{"formula": "threefold-coordinated Ge atom with one dangling bond and three Ge neighbours, near the interface between GeO2 and Ge(001)", "case": "0.9 Å into the Ge from interface 1, total charge 0, reaction: Ge• + HCl → Ge-Cl + H", "xc": "r²SCAN", "remark": "one path at one site in one model; an end point may not be fully relaxed; may include a change elsewhere in the stack; only H's modes are counted; not checked against measurements", "forward-barrier shift from zero-point motion with hydrogen [eV]": -0.177, "zero-point vibrational energy (ZPVE) correction to the forward barrier height, deuterium case [eV]": -0.125, "ΔE_ZPE,rev (H) [eV]": -0.004, "ΔZPE‡_rev (D) [eV]": -0.003, "zero-point energy contribution to ΔE of reaction, with hydrogen [eV]": -0.173, "zero-point vibrational energy (ZPVE) correction to the energy of reaction, deuterium case [eV]": -0.123}
{"formula": "an O vacancy near the interface of SiO2 on the polar faces of 4H-SiC", "case": "3.5 Å into the amorphous SiO2 from interface 1, the Si face, (0001), of 4H-SiC against SiO2, total charge +1, reaction: Si-H-Si → Si-Si + H on a nearby anion", "xc": "r²SCAN", "remark": "one path at one site in one model; the products have a lower arrangement; only H's modes are counted; not checked against measurements", "forward-barrier shift from zero-point motion with hydrogen [eV]": -0.059, "zero-point vibrational energy (ZPVE) correction to the forward barrier height, deuterium case [eV]": -0.042, "ΔE_ZPE,rev (H) [eV]": -0.151, "ΔZPE‡_rev (D) [eV]": -0.107, "zero-point energy contribution to ΔE of reaction, with hydrogen [eV]": 0.091, "zero-point vibrational energy (ZPVE) correction to the energy of reaction, deuterium case [eV]": 0.065}
{"formula": "near-interface O vacancy in Al2O3/GaN(0001)", "case": "1.1 Å into the amorphous Al2O3 from interface 2, the N face, (000-1), of GaN against Al2O3, total charge +2, reaction: among the atoms of H in the O vacancy + H on a nearby anion, a step that breaks N-H, Al-H, Al-O, Al-H and Al-O and forms N-Al, Al-H, Al-H and O-H", "xc": "r²SCAN", "remark": "one path at one site in one model; a more direct path may be much lower; only H's modes are counted; not checked against measurements", "forward-barrier shift from zero-point motion with hydrogen [eV]": -0.126, "zero-point vibrational energy (ZPVE) correction to the forward barrier height, deuterium case [eV]": -0.089, "ΔE_ZPE,rev (H) [eV]": -0.135, "ΔZPE‡_rev (D) [eV]": -0.095, "zero-point energy contribution to ΔE of reaction, with hydrogen [eV]": 0.009, "zero-point vibrational energy (ZPVE) correction to the energy of reaction, deuterium case [eV]": 0.006}
{"formula": "a Si dangling bond (backed by three O) near the interface of SiO2 on Si(001) (model 3)", "case": "3.6 Å into the amorphous SiO2 from interface 2, total charge 0, reaction: Si-H + H2O → Si-OH + H2", "xc": "r²SCAN", "remark": "one path at one site in one model; only H's modes are counted; not checked against measurements", "forward-barrier shift from zero-point motion with hydrogen [eV]": -0.149, "zero-point vibrational energy (ZPVE) correction to the forward barrier height, deuterium case [eV]": -0.106, "ΔE_ZPE,rev (H) [eV]": 0.044, "ΔZPE‡_rev (D) [eV]": 0.031, "zero-point energy contribution to ΔE of reaction, with hydrogen [eV]": -0.193, "zero-point vibrational energy (ZPVE) correction to the energy of reaction, deuterium case [eV]": -0.137}
{"formula": "reaction Ru(C2H5)Cp(CO)2* → Ru(CH3CH)Cp(CO)2* + H* on Ru(0001) precovered with 10.1 O per nm²", "case": "1.59 nm² cell", "xc": "rev-vdW-DF2", "remark": "the barrier may be too high, as the path starts above the reactants' lowest state", "ZPE correction to E_a,fwd [eV]": -0.13}
{"formula": "a Ga dangling bond (backed by three N) near the interface of SiO2 on GaN(1-100)", "case": "0.7 Å into the GaN from interface 2, total charge 0, reaction: Ga• + H2O → Ga-OH + H", "xc": "r²SCAN", "remark": "one path at one site in one model; a doubtful saddle; no saddle lies above both ends; only H's modes are counted; not checked against measurements", "forward-barrier shift from zero-point motion with hydrogen [eV]": -0.165, "zero-point vibrational energy (ZPVE) correction to the forward barrier height, deuterium case [eV]": -0.117, "ΔE_ZPE,rev (H) [eV]": 0.000, "ΔZPE‡_rev (D) [eV]": 0.000, "zero-point energy contribution to ΔE of reaction, with hydrogen [eV]": -0.165, "zero-point vibrational energy (ZPVE) correction to the energy of reaction, deuterium case [eV]": -0.117}
{"formula": "near-interfacial V_O in an amorphous HfO2/SiO2 bilayer, both layers amorphous", "case": "1.4 Å into the amorphous SiO2 from interface 2, total charge +1, reaction: H in the O vacancy → the vacancy + H on a nearby anion", "xc": "r²SCAN", "remark": "one path at one site in one model; an end point may not be fully relaxed; may include a change elsewhere in the stack; more than one step, with one saddle converged; the reactants have a lower arrangement; only H's modes are counted; not checked against measurements", "forward-barrier shift from zero-point motion with hydrogen [eV]": -0.080, "zero-point vibrational energy (ZPVE) correction to the forward barrier height, deuterium case [eV]": -0.057, "ΔE_ZPE,rev (H) [eV]": -0.152, "ΔZPE‡_rev (D) [eV]": -0.108, "zero-point energy contribution to ΔE of reaction, with hydrogen [eV]": 0.072, "zero-point vibrational energy (ZPVE) correction to the energy of reaction, deuterium case [eV]": 0.051}
{"formula": "near-interface C dangling bond (C_3 back-bonds) at SiO2/diamond(111)", "case": "0.7 Å into the diamond from interface 1, total charge 0, reaction: C• + H2O → C-OH + H", "xc": "r²SCAN", "remark": "one path at one site in one model; an end point may not be fully relaxed; only H's modes are counted; not checked against measurements", "forward-barrier shift from zero-point motion with hydrogen [eV]": -0.250, "zero-point vibrational energy (ZPVE) correction to the forward barrier height, deuterium case [eV]": -0.177, "ΔE_ZPE,rev (H) [eV]": 0.010, "ΔZPE‡_rev (D) [eV]": 0.007, "zero-point energy contribution to ΔE of reaction, with hydrogen [eV]": -0.260, "zero-point vibrational energy (ZPVE) correction to the energy of reaction, deuterium case [eV]": -0.184}
{"formula": "an O vacancy near the interface of Si4O5N2 on Si(001)", "case": "4.7 Å into the amorphous Si4O5N2 from interface 1, total charge 0, reaction: among the atoms of Si-Si + HF, a step that breaks F-H and forms Si-H and Si-F", "xc": "r²SCAN", "remark": "one path at one site in one model; a more direct path may be much lower; the start is hardly a minimum; may include a change elsewhere in the stack; the reactants have a lower arrangement; the products have a lower arrangement; only H's modes are counted, with one too many at the saddle; not checked against measurements", "forward-barrier shift from zero-point motion with hydrogen [eV]": -0.016, "zero-point vibrational energy (ZPVE) correction to the forward barrier height, deuterium case [eV]": -0.012, "ΔE_ZPE,rev (H) [eV]": 0.028, "ΔZPE‡_rev (D) [eV]": 0.020, "zero-point energy contribution to ΔE of reaction, with hydrogen [eV]": -0.045, "zero-point vibrational energy (ZPVE) correction to the energy of reaction, deuterium case [eV]": -0.032}
{"formula": "In dangling bond (back-bonded to two P and one O) near the HfO2/In-terminated InP(001) interface", "case": "0.9 Å into the InP from interface 2, the lower cation-terminated (001) face of InP against HfO2, total charge +1, reaction: In-H → bare In + H in a nearby bond", "xc": "r²SCAN", "remark": "one path at one site in one model; more than one step, with one saddle converged; the products have a lower arrangement; only H's modes are counted; not checked against measurements", "forward-barrier shift from zero-point motion with hydrogen [eV]": -0.021, "zero-point vibrational energy (ZPVE) correction to the forward barrier height, deuterium case [eV]": -0.015, "ΔE_ZPE,rev (H) [eV]": -0.065, "ΔZPE‡_rev (D) [eV]": -0.046, "zero-point energy contribution to ΔE of reaction, with hydrogen [eV]": 0.043, "zero-point vibrational energy (ZPVE) correction to the energy of reaction, deuterium case [eV]": 0.031}
{"formula": "reaction Al(N(CH3)2)2* → Al(N(CH3)2)* + N(CH3)2* on Al-terminated θ-CuAl2(001) precovered with 13.7 O per nm²", "case": "1.46 nm² cell", "xc": "rev-vdW-DF2", "remark": "the layer has a lower arrangement that the search missed; the saddle has no imaginary mode on a rigid slab; the surface itself rearranges; counts from the reactant's rearranged layer; may include a further rebuilding of the surface", "ZPE correction to E_a,fwd [eV]": -0.05}
{"formula": "regular O atom near the interface of SiO2 on Si0.75Ge0.25(001) strained to Si", "case": "0.2 Å into the Si0.75Ge0.25 from interface 2, total charge +1, reaction: H in a bond of the channel → H on the interface's O", "xc": "r²SCAN", "remark": "one path at one site in one model; more than one step, with one saddle converged; only H's modes are counted; not checked against measurements", "forward-barrier shift from zero-point motion with hydrogen [eV]": -0.109, "zero-point vibrational energy (ZPVE) correction to the forward barrier height, deuterium case [eV]": -0.077, "ΔE_ZPE,rev (H) [eV]": -0.215, "ΔZPE‡_rev (D) [eV]": -0.152, "zero-point energy contribution to ΔE of reaction, with hydrogen [eV]": 0.105, "zero-point vibrational energy (ZPVE) correction to the energy of reaction, deuterium case [eV]": 0.075}
{"formula": "V_O near the HfO2/Si(001) interface", "case": "1.0 Å into the amorphous HfO2 from interface 2, the lower (001) face of Si against HfO2, total charge +1, reaction: H in the O vacancy → the vacancy + H on a nearby anion", "xc": "r²SCAN", "remark": "one path at one site in one model; only H's modes are counted; not checked against measurements", "forward-barrier shift from zero-point motion with hydrogen [eV]": -0.061, "zero-point vibrational energy (ZPVE) correction to the forward barrier height, deuterium case [eV]": -0.043, "ΔE_ZPE,rev (H) [eV]": -0.157, "ΔZPE‡_rev (D) [eV]": -0.111, "zero-point energy contribution to ΔE of reaction, with hydrogen [eV]": 0.096, "zero-point vibrational energy (ZPVE) correction to the energy of reaction, deuterium case [eV]": 0.068}